crystal, case, method, total energy per atom referenced to zero strain [meV atom⁻¹], uniaxial normal stress (compression negative) [GPa]
Nb, -2% [110] uniaxial strain, EAM (force field), 2.462, -2.232